Simulation summary

compound	system	theory	remark	surface-normal component of the infrared intensity per cell [km/mol]
Q³ α-cristobalite SiO2(101) surface (4.9 SiOH nm⁻²)	band of the antisymmetric Si-O stretch of O bonded to two Si (one mode per cell) at the reacting site after the step O-H* + SiMe3(NEt2) → O-SiMe2(NEt2)* + CH4, 1.6 nm² supercell	rev-vdW-DF2	not checked against measurements; the product may have lower forms	270